Simulation summary

crystal & case & functional & remark & bond length O-Si [Å] & bond length O-O (to the adsorbate) [Å] \\
\hline
(0001)-oriented crystalline SiO$_2$ (α-quartz) with 9.7 geminal surface hydroxyls per nm² & surface O atom (bonded to Si, and to O of the adsorbate; 1.8 Å below the adsorbate-free surface's top heavy atom) beside adsorbed atomic O, adsorbate coverage of 0.70 per nm² & r2SCAN+rVV10 & at best metastable, as a reacted form is lower; a bond of the surface opens & 1.66 & 1.49 \\